First-principles data

CH3CH2OH(ads) → CH2CH2OH(ads) + H(ads) on Ru(0001) at a CH2CHCH2 precoverage of 2.9 nm⁻² (1.02 nm² cell) was studied in r2SCAN+rVV10//rev-vdW-DF2 (remark: the same calculation in rev-vdW-DF2 missed its lab check on clean surfaces' barriers; any barrier to entering the layer is left out), where its apparent activation barrier, referenced to the gas-phase reactant equals 0.02 eV. Within r2SCAN+rVV10//rev-vdW-DF2, the reaction MoHCp(CO)3* → MoH(CO)3* + (Cp)* on Mo(110) precovered with 11.4 O per nm² (1.75 nm² cell) (remark: the same calculation in rev-vdW-DF2 missed its lab check on clean surfaces' barriers; the layer has a lower arrangement that the search missed; the barrier may be far too high, as the path may not begin at the reactant's lowest pose; the layer rearranges into a higher form than its reference, and a lower one may exist; DFT didn't follow the whole path) is found to have an apparent activation barrier, referenced to the gas-phase reactant of 1.02 eV. the surface reaction MoBr4* → MoBr3* + Br* on silicon-terminated tetragonal MoSi2(112) precovered with 4.0 N(CH3)2/nm² (1.24 nm² cell) was studied in r2SCAN+rVV10//rev-vdW-DF2 (remark: the same calculation in rev-vdW-DF2 missed its lab check on clean surfaces' barriers; the surface itself rearranges; the layer rearranges into a higher form than its reference, and a lower one may exist; the path may rise further; only an estimate, as no saddle converged), where its apparent activation barrier, referenced to the gas-phase reactant equals 0.30 eV. Within optB88-vdW//rev-vdW-DF2, SiH3Cl* → SiH3* + Cl* on the Ni-terminated (100) surface of δ-Ni2Si (b < a < c setting) with 2.9 PF3/nm² preadsorbed (1.05 nm² cell) (remark: the same calculation in rev-vdW-DF2 missed its lab check on clean surfaces' barriers; the barrier may be too high, as the path starts above the reactants' lowest state; the layer rearranges into a higher form than its reference, and a lower one may exist) is found to have an apparent activation barrier, referenced to the gas-phase reactant of -0.91 eV and a transition-state energy relative to that on the clean surface, both referenced to the gas phase of 0.15 eV.